Calculated properties

1. Bi2InSe4I (space group R3m): r2SCAN+rVV10 calculated band gap 1.11 eV
2. TlBiMo2O8 (space group Pccm): DFT (r2SCAN) net magnetic moment 0.00 μB/atom